Computed values

[r2SCAN+rVV10] amorphous HfO2 with 6.7 OH per 100 Å² of surface, reaction O-H* + HfCl4 → O-HfCl3* + HCl at a full inhibitor layer of iodoethane (bound by EtI → C2H5* + I*; 1.7 per nm²), surface cell area 1.19 nm² (remark: one patch of a glass that a learned potential made): length of the reacting H–Cl bond in the transition-state structure = 1.36 Å, length of the reacting Hf–O bond in the transition-state structure = 2.05 Å, length of the reacting O–H bond in the transition-state structure = 1.59 Å, length of the reacting Hf–Cl bond in the transition-state structure = 2.77 Å